Computed values

Within PBEsol at r²SCAN's lattice, a substitutional Si impurity at the Al site next to a substitutional Ti impurity at the Al site in wurtzite aluminium nitride (charge 0, C1 symmetry, atom: the defect's Si, with 4 N as neighbours) is found to have an Einstein wavenumber ν̃_E in the stiffest direction with the remaining atoms held fixed of 579 cm⁻¹.

Within RPBE at r²SCAN's lattice, a S substitutional next to Cl in an interstitial position in diamond cubic elemental silicon (Fd-3m, cubic) (charge 0, Cs symmetry, atom: the defect's S, with 2 Si as neighbours) is found to have a highest local vibrational mode (LVM) frequency with only this atom allowed to move (64-site supercell, single-k-point sampling) of 361 cm⁻¹.

A substitutional F impurity at the O site next to a substitutional P impurity at the Si site in Si2N2O (disilicon dinitride oxide) (Cmc21, orthorhombic) (charge -2, C1 symmetry, atom: the defect's F, with 1 Si as neighbours) was studied in RPBE at r²SCAN's lattice, where its Einstein wavenumber ν̃_E in the stiffest direction with the remaining atoms held fixed equals 706 cm⁻¹.

Within r²SCAN, Cu on Zn's site next to Na on Zn's site in wurtzite ZnO (P63mc) (charge 0, Cs symmetry, atom: the defect's Na, with 4 O as neighbours) is found to have an Einstein wavenumber ν̃_E in the stiffest direction with the remaining atoms held fixed of 286 cm⁻¹, an Einstein wavenumber along the intermediate principal axis (all other atoms fixed) of 279 cm⁻¹ and a single-atom vibrational frequency in the softest direction with all other atoms frozen of 266 cm⁻¹.

A substitutional Li impurity at the Ga site next to a substitutional N impurity at the O site in beta-gallia (charge +3, at a 4-fold site of Ga and a 3-fold site of O, C1 symmetry, atom: the defect's N, with 2 O, 1 Ga and 1 Li as neighbours) was studied in r²SCAN, where its Einstein wavenumber ν̃_E in the stiffest direction with the remaining atoms held fixed equals 1115 cm⁻¹, its Einstein wavenumber along the intermediate principal axis (all other atoms fixed) equals 1014 cm⁻¹ and its single-atom vibrational frequency in the softest direction with all other atoms frozen equals 342 cm⁻¹.

Be on Ga's site next to interstitial H in CuAu-I ordered InGaAs2 (P-4m2) (In and Ga in alternate (001) planes (the real alloy is mostly random), charge 0, Cs symmetry, atom: the defect's Be, with 1 H and 3 As as neighbours) was studied in r²SCAN (remark: the cell may be too small), where its Einstein wavenumber ν̃_E in the stiffest direction with the remaining atoms held fixed equals 504 cm⁻¹, its Einstein wavenumber along the intermediate principal axis (all other atoms fixed) equals 486 cm⁻¹ and its single-atom vibrational frequency in the softest direction with all other atoms frozen equals 269 cm⁻¹.

F in an interstitial position in germanium-I (at the measured lattice, charge -1, Td symmetry, atom: the defect's F, with 10 Ge as neighbours) was studied in RPBE (remark: the cell may be too small; may depend on the cell's size and k-points), where its Einstein wavenumber ν̃_E in the stiffest direction with the remaining atoms held fixed equals 204 cm⁻¹.

Antisite As on the B sublattice next to a substitutional C impurity at the As site in cubic boron monoarsenide (charge -1, C3v symmetry, atom: the defect's C, with 3 B and 1 As as neighbours) was studied in r²SCAN (remark: the cell may be too small; may depend on the cell's size and k-points), where its Einstein wavenumber ν̃_E in the stiffest direction with the remaining atoms held fixed equals 704 cm⁻¹, its Einstein wavenumber along the intermediate principal axis (all other atoms fixed) equals 704 cm⁻¹ and its single-atom vibrational frequency in the softest direction with all other atoms frozen equals 439 cm⁻¹.

Within r²SCAN, a Sc vacancy next to H in an interstitial position in cubic scandium(III) oxide (charge 0, C1 symmetry, atom: the defect's H, with 1 O as neighbours) is found to have an Einstein wavenumber ν̃_E in the stiffest direction with the remaining atoms held fixed of 3351 cm⁻¹, an Einstein wavenumber along the intermediate principal axis (all other atoms fixed) of 868 cm⁻¹ and a single-atom vibrational frequency in the softest direction with all other atoms frozen of 667 cm⁻¹.

Within r²SCAN, Mg on Hf's site next to Si on Hf's site in HfO2 (Pca21) (charge -3, C1 symmetry, atom: the defect's Si, with 3 O as neighbours) is found to have an Einstein wavenumber ν̃_E in the stiffest direction with the remaining atoms held fixed of 550 cm⁻¹, an Einstein wavenumber along the intermediate principal axis (all other atoms fixed) of 540 cm⁻¹ and a single-atom vibrational frequency in the softest direction with all other atoms frozen of 427 cm⁻¹.

A substitutional Sn impurity at the Ga site next to F in an interstitial position in wurtzite gallium mononitride (charge 0, Cs symmetry, atom: the defect's F, with 2 Ga, 1 Sn and 6 N as neighbours) was studied in r²SCAN, where its Einstein wavenumber ν̃_E in the stiffest direction with the remaining atoms held fixed equals 531 cm⁻¹, its Einstein wavenumber along the intermediate principal axis (all other atoms fixed) equals 464 cm⁻¹ and its single-atom vibrational frequency in the softest direction with all other atoms frozen equals 408 cm⁻¹.

Within r²SCAN, antisite P on the In sublattice next to antisite P on the In sublattice in zincblende indium monophosphide (F-43m, cubic) (charge -2, C1 symmetry, atom: the other of the defect's two P, with 3 P as neighbours) (remark: further local modes may be missing) is found to have an Einstein wavenumber ν̃_E in the stiffest direction with the remaining atoms held fixed of 370 cm⁻¹, an Einstein wavenumber along the intermediate principal axis (all other atoms fixed) of 330 cm⁻¹ and a single-atom vibrational frequency in the softest direction with all other atoms frozen of 269 cm⁻¹.

H in an interstitial position next to H in an interstitial position in zincblende cadmium(II) telluride (charge 0, D2d symmetry, atom: the other of the defect's two H, with 1 H as neighbours) was studied in r²SCAN, where its Einstein wavenumber ν̃_E in the stiffest direction with the remaining atoms held fixed equals 3019 cm⁻¹ and its Einstein wavenumber along the intermediate principal axis (all other atoms fixed) equals 432 cm⁻¹.

A substitutional B impurity at the Mg site next to a substitutional F impurity at the O site in rocksalt magnesium monoxide (charge -1, C1 but nearly Cs symmetry, atom: the defect's B, with 1 O and 3 Mg as neighbours) was studied in r²SCAN, where its Einstein wavenumber ν̃_E in the stiffest direction with the remaining atoms held fixed equals 768 cm⁻¹, its Einstein wavenumber along the intermediate principal axis (all other atoms fixed) equals 473 cm⁻¹ and its single-atom vibrational frequency in the softest direction with all other atoms frozen equals 427 cm⁻¹.

A substitutional S impurity at the C site next to a C interstitial in 4H-carborundum (P63mc, hexagonal) (4H polytype, charge +1, C1 symmetry, atom: the defect's C, with 1 C and 3 Si as neighbours) was studied in r²SCAN, where its Einstein wavenumber ν̃_E in the stiffest direction with the remaining atoms held fixed equals 1170 cm⁻¹, its Einstein wavenumber along the intermediate principal axis (all other atoms fixed) equals 746 cm⁻¹ and its single-atom vibrational frequency in the softest direction with all other atoms frozen equals 354 cm⁻¹.

A substitutional O impurity at the As site in B3 aluminium arsenide (charge +1, C3v symmetry, atom: the defect's O, with 3 Al as neighbours) was studied in r²SCAN (remark: the structure may be metastable in r2SCAN), where its Einstein wavenumber ν̃_E in the stiffest direction with the remaining atoms held fixed equals 415 cm⁻¹, its Einstein wavenumber along the intermediate principal axis (all other atoms fixed) equals 414 cm⁻¹ and its single-atom vibrational frequency in the softest direction with all other atoms frozen equals 308 cm⁻¹.